Simulation summary

According to r2SCAN+D3(BJ), the (101) AuCu$_4$Sc$_5$ surface (space group No. 123) (film 12.7 angstroms in thickness) has an electronic DOS in a window of about ±0.2 eV centered on the Fermi energy of 0.683 states/eV per atom.

At the PBEsol level, chlorine at the nitrogen position (Cl$_{N}$) in NOY$_2$ (space group No. 166) (1 of 7 replaced) shows a ΔE$_{sub}$ of 2.5 eV.

At the optPBE-vdW level, Be2Cu4SiGeSe8 (space group Imm2) shows a V/N of 21 Å³ per atom.

At the PBEsol level, the (110) surface of CdZnS2 (space group Pmc21) (3.4 Å film) shows a VBM depth below vacuum of 5.9 eV.

According to r2SCAN+D4, the neutral copper vacancy (V$_{Cu}$) (site 1 of 3) in AgCu$_5$ (space group No. 123) (in the silver-rich limit, using a cell of 54 atoms) has a formation energy E$_f$ of 1.3 eV.

At the HSE06 level, a neutral native tin interstitial (Sn$_{i}$) in Ni$_7$Sn$_8$ (space group No. 10) (in the nickel-rich limit, using a cell of 30 atoms) (remark: doubtful: it includes the strain energy of another functional's geometry) shows a formation energy E$_f$ of 2.5 eV.

According to r2SCAN, AgAsO2 (space group C2) (remark: doubtful: two programs disagree under PBEsol) has a polycrystalline longitudinal sound velocity of 3.669 km/s.

At the SCAN+rVV10 level, a (010) film of HfIn2 (about 14 Å thick) shows an electronic DOS in a window of about ±0.2 eV centered on the Fermi energy of 0.362 states/eV per atom.

At the rev-vdW-DF2 level, a bromine atom occupying an arsenic lattice site (6-fold site) in WAs2 (space group C2/m) (x_Br = 8.33%) shows an electronic DOS in a window of about ±0.4 eV centered on the Fermi energy of 0.490 states/eV per atom.

According to HSE06, manganese at the zinc position (Mn$_{Zn}$) (6-fold site) in Mo$_3$O$_8$Zn$_2$ (space group No. 186) (1 of 4 replaced) has a net magnetic moment of the simulation cell (spin only) of 5 μ_B and a largest atomic spin magnetic moment of 4.375 μ_B.

At the r2SCAN level, As substituting for Sb in Cs2TlSb (space group Imm2) (1 in 9) shows a ΔE$_{sub}$ of 0.1 eV.

At the BEEF-vdW level, the neutral aluminum vacancy (V$_{Al}$) in Al$_3$CoSc$_3$Sn$_2$ (space group No. 157) (pure-element reservoirs, 27-atom supercell) (remark: doubtful: it includes the strain energy of another functional's geometry) shows a formation energy E$_f$ of 1.7 eV.